Computed values

clean GaN(0001)-2×2 with Ga adatoms, strained by +3.0% in its plane, neutral In atom on Ga's site, 1.11 nm² surface cell
functional: rev-vdW-DF2//r2SCAN+rVV10
remark: r2SCAN+rVV10 missed its lab check
segregation energy from the fifth atomic layer to an adatom's place (negative if favourable): -1.01 eV
segregation energy from the fifth atomic layer to the top atomic layer (a site that bears an adatom) (negative if favourable): -0.70 eV
segregation energy from the fifth atomic layer to the top atomic layer (a threefold site) (negative if favourable): -0.41 eV
segregation energy from the fifth atomic layer to the third atomic layer (negative if favourable): 0.00 eV

otherwise bare AlN(0001) with a 2x2 array of Al adatoms, neutral Ga atom on Al's site, 1.00 nm² supercell
functional: rev-vdW-DF2//r2SCAN+rVV10
remark: r2SCAN+rVV10 missed its lab check
segregation energy from the fifth atomic layer to an adatom's place (negative if favourable): -2.43 eV
segregation energy from the fifth atomic layer to the top atomic layer (a site that bears an adatom) (negative if favourable): -0.84 eV
segregation energy from the fifth atomic layer to the top atomic layer (a threefold site) (negative if favourable): -0.36 eV
segregation energy from the fifth atomic layer to the third atomic layer (negative if favourable): -0.02 eV

GaN (0001) surface, 2×2, Ga adatoms, otherwise adsorbate-free, neutral Sn atom on Ga's site, 1.05 nm² surface cell
functional: RPBE//r2SCAN+rVV10
remark: r2SCAN+rVV10 missed its lab check; includes a rearrangement of the surface; the polar slab has an unscreened field
segregation energy from the fifth atomic layer to an adatom's place (negative if favourable): -2.77 eV

clean GaAs(111)B-(2×2) surface, neutral Sb atom on As's site, 1.66 nm² surface cell
functional: rev-vdW-DF2//r2SCAN+rVV10
remark: r2SCAN+rVV10 missed its lab check
segregation energy from the fifth atomic layer to an adatom's place (negative if favourable): -0.62 eV
segregation energy from the fifth atomic layer to the top atomic layer (a site that bears an adatom) (negative if favourable): -0.13 eV
segregation energy from the fifth atomic layer to the top atomic layer (a threefold site) (negative if favourable): -0.25 eV
segregation energy from the fifth atomic layer to the third atomic layer (negative if favourable): -0.03 eV